formula  space group  theory  remark  result
Na2NiO2  P-3m1  vdW-DF-cx  -  formation energy -1.00 eV atom⁻¹
trigonal ordered Ga0.5Al0.5N  P3m1, #156  HSE06@PBE  -  calculated direct band gap 3.971 eV
rhombohedral ordered NaTa0.5Nb0.5O3  R3, #146  AM05  doubtful  hole eff. mass (directional harmonic avg.) 4.218 mₑ
rhombohedral Al2GaScO6  R3, #146  r²SCAN  -  formation energy -3.14 eV atom⁻¹
rhombohedral HfZrCN  R3m, #160  WC  -  electronic DOS in a window of about ±0.2 eV centered on the Fermi energy 0.245 states/eV per atom; average Fermi velocity 8.324 10⁵ m/s
KSb2  Fd-3m  PBEsol  -  bulk elastic modulus 37 GPa
trigonal ordered PbGe0.5Sn0.5  P3m1, #156  PW91  -  electronic DOS in a window of about ±0.2 eV centered on the Fermi energy 0.310 states/eV per atom; average Fermi velocity 3.924 10⁵ m/s
rhombohedral Bi2MnSe2Te2  R3m, #160  PBE+D3(BJ)  -  unit-cell parameter a 4.162 angstrom; lattice parameter c 38.97 angstrom; ρ_calc 7.549 g/cm3; average nearest-neighbour interatomic distance 2.867 angstrom; shortest center-to-vertex distance in the Bi coordination polyhedron 2.868 angstrom; distance from Bi to its farthest first-shell neighbor 3.219 angstrom